1. a-InGaZnO₄ model prepared by cooling at 3 K/ps, Ga atom (bonded to 4 O; 2.93 Å from the defect) at an O vacancy holding two H (charge 0; as two H on metals; the missing O was bonded to 3 Ga; nearest metals Ga at 1.6 Å, Ga at 2.1 Å, Ga at 2.8 Å, Ga at 2.9 Å and Zn at 3.3 Å): r²SCAN (remark: such values missed their lab check; a learned potential made the glass; includes a lasting rearrangement of the glass) C_Q(⁷¹Ga) 18.2 MHz, ηQ 0.71
2. amorphous In-Ga-Zn oxide (In:Ga:Zn = 3:1:2), Ga atom (bonded to 5 O at 1.90 to 2.16 Å), defect-free, quenched sample 2: r2SCAN with semicore states (remark: such values missed their lab check; a learned potential made the glass) C_Q(⁷¹Ga) -14.2 MHz